{"compound": "beryllium mercury zinc sulfide Be2HgZnS4", "space_group": "Cm, #8", "method": "HSEsol", "calculated minimum direct band gap [eV]": 2.738}
{"compound": "dibarium trisilicate (100) surface", "space_group": "P21/c, #14", "system": "12.4 Å slab", "method": "HSEsol", "calculated minimum direct band gap [eV]": 5.385}
{"compound": "silver bismuth fluoride AgBiF4", "space_group": "P4/mmm, #123", "system": "(101) face, 6.5 Å slab", "method": "HSE06", "calculated minimum direct band gap [eV]": 4.497}
{"compound": "Sc3AsTe3 (010) surface", "space_group": "P21/m, #11", "system": "9.9 Å slab", "method": "r2SCAN", "calculated minimum direct band gap [eV]": 0.348}
{"compound": "CsCaSbCl6 (11-20) surface", "space_group": "P312, #149", "system": "3.5 Å slab", "method": "HSE06", "calculated minimum direct band gap [eV]": 3.369}
{"compound": "RaO", "system": "(11-20) film, about 12 Å thick, with Sr for the outermost Ra", "method": "HSE06", "calculated minimum direct band gap [eV]": 2.542}
{"compound": "Ca2PbSnO6", "space_group": "P21/c", "method": "HSEsol", "calculated minimum direct band gap [eV]": 2.760}
{"compound": "Bi2SO6 (001) surface", "space_group": "C2/c, #15", "system": "15.6 Å slab", "method": "PBEsol", "calculated minimum direct band gap [eV]": 3.139}
{"compound": "PbCd2Se3", "space_group": "C2/c", "system": "(010) surface, 6.2 Å film", "method": "HSE12", "calculated minimum direct band gap [eV]": 1.275}
{"compound": "Ge3SiC (010) surface", "space_group": "Cm, #8", "system": "3.7 Å slab", "method": "HSE06", "calculated minimum direct band gap [eV]": 1.348}
{"compound": "Sr2TeH2", "space_group": "I4/mmm, #139", "method": "PBEsol+D3", "calculated minimum direct band gap [eV]": 1.805}
{"compound": "In2S3", "space_group": "Imm2", "system": "(110) surface, 11.2 Å film", "method": "HSE06", "calculated minimum direct band gap [eV]": 2.835, "measured": "bulk In2S3 (β, I41/amd): smallest direct gap 2.03 eV (300 K, optical)"}